Calculated properties

| crystal | space group | system | theory | remark | result | experiment |
|---|---|---|---|---|---|---|
| Y₂AgSi | Fm3̄m | on the lattice of La2AgSi | HSE12s | - | calculated band gap 0.0 eV | - |
| V₆SiAs | Pm3̄ | - | PET-MAD-S 1.6 (machine-learned potential) | - | wavenumber of the lowest-lying optical phonon at the Brillouin zone centre (negative if imaginary) 151.6 cm⁻¹ | - |
| RaSrSTe | R3m | +3% uniaxial strain along [0001] | DFT-PBEsol | - | static ε_r 14 | - |
| AsOF | Cc | - | HSE06+D3(BJ) | - | calculated band gap 5.5 eV | - |
| K₂HgSe | Fm3̄m | - | PET-MAD-S 1.6 (machine-learned potential) | - | speed of sound (longitudinal, polycrystalline) 2.497 km/s; isotropic aggregate V_S 1.321 km/s; Debye temperature Θ_D from the average sound velocity 139.8 K | - |
| CdSn2Se2Te | P3m1 | - | r2SCAN-L | - | calculated band gap 0.0 eV | - |
| La2GaSbTe6 | Cm | - | HSE06+D3(BJ) | - | E_form -0.9 eV per atom | - |
| Zn₃GeN | Pm3̄m | - | hybrid DFT (HSE06) | without LO-TO splitting | highest optical phonon frequency at Γ 404 cm⁻¹ | - |
| Al2AsSb | P3m1 | +1% biaxial strain in the (0001) plane | DFT (r2SCAN) | - | volume 27 Å^3/atom | - |
| wurtzite BeS | - | - | HSE03 | - | calculated minimum direct band gap 6.022 eV | - |
| Mg2NiSi | P63/mmc | - | HISS | - | electronic DOS in a window of about ±0.2 eV centered on the Fermi energy 0.263 states/eV per atom | - |
| MnP-type NiSi | Pnma | +3% biaxial strain in the (001) plane | PBEsol+DMFT | - | highest long-lived on-site d-electron moment in the paramagnetic (PM) phase 0.027 μB; largest equal-time local magnetic moment of any d shell 0.977 μB; mass enhancement factor 1.115 | - |
| In₅N₃Sb₂ | R3̄m | - | PET-OMat-S (machine-learned potential) | - | wavenumber of the lowest-lying optical phonon at the Brillouin zone centre (negative if imaginary) 15.56 cm⁻¹ | - |
| HfCu4Zn | F-43m | - | DFT (r2SCAN) | doubtful | ρ(300 K) 26 μΩ-cm | - |
| ordered Mg₀.₅Cd₀.₅Te | P4̄m2 | +3% biaxial strain in the (001) plane, other dimensions held | DFT (r2SCAN) | - | calculated band gap 1.7 eV | - |
| Si2TiS3Se3 | P3m1 | - | PBEsol+DMFT | - | highest long-lived on-site d-electron moment in the paramagnetic (PM) phase 0.070 μB; largest equal-time local magnetic moment of any d shell 1.472 μB; mass enhancement factor 1.085 | - |
| LiZn₂GaS₄ | I4̄2m | - | optB88-vdW | - | calculated minimum direct band gap 2.395 eV | - |
| SrCu₃O₄ | Cmmm | - | DFT (r2SCAN) | without LO-TO splitting | highest optical phonon frequency at Γ 603 cm⁻¹ | - |
| Sr₂PtAl | R3m | - | optB88-vdW | - | wavenumber of the lowest-lying optical phonon at the Brillouin zone centre (negative if imaginary) 71.39 cm⁻¹ | - |
| ordered Ga₀.₂₅Al₀.₇₅Sb | R3m | - | OFR2 | - | calculated minimum direct band gap 0.799 eV | - |
| VPd₂Zn | P4/mmm | on the lattice of VNi2Zn | SCAN | - | electronic DOS in a window of about ±0.2 eV centered on the Fermi energy 0.418 states/eV per atom; mean Fermi speed 5.334 10⁵ m/s | - |
| Ag₂HfCl₆ | P3̄1m | - | vdW-DF2 | - | volume 28 Å^3/atom | - |
| BaMg₂Pt | R3m | - | DFT (LDA) | - | calculated band gap 0.0 eV | - |
| ordered ZnS₀.₂₅Se₀.₇₅ | P3m1 | at 6 GPa | Stillinger-Weber (force field) | - | volume 21 Å^3/atom | - |
| Li2ZnSnSTe3 | Cm | - | DFT (r2SCAN) | without LO-TO splitting | highest optical phonon frequency at Γ 375 cm⁻¹ | - |
| SrCu₂Te₂ | I4/mmm | +1.2% uniaxial strain along [100] | hybrid DFT (HSE06) | without LO-TO splitting | highest optical phonon frequency at Γ 138 cm⁻¹ | - |
| Au₂Ni₃Sn₂ | R3̄m | - | MACE-MPA-0 (machine-learned potential) | - | wavenumber of the lowest-lying optical phonon at the Brillouin zone centre (negative if imaginary) 57.54 cm⁻¹ | - |
| ZrAuZn₄ | P6/mmm | +0.8% biaxial strain in the (11-20) plane | hybrid DFT (HSE06) | - | calculated band gap 0.0 eV | - |
| CaAg₂GeS₄ | I222 | - | hybrid DFT (HSE06) | - | first-shell Ca bond distance (max.) 2.880 angstrom | - |
| fluorite-type PtAl₂ | Fm3̄m | - | mBEEF | - | electronic DOS in a window of about ±0.2 eV centered on the Fermi energy 0.377 states/eV per atom; mean Fermi speed 10.35 10⁵ m/s | - |
| MgCu₂SiS₄ | I4̄2m | +2.25% biaxial strain in the (001) plane | ωB97X | - | calculated minimum direct band gap 7.641 eV | unstrained MgCu2SiS4 (orthorhombic, Pmn21): band gap = 3.2 eV |
| ZrNbAl₄ | F4̄3m | - | DFT-PBEsol | - | volume 16 Å^3/atom | - |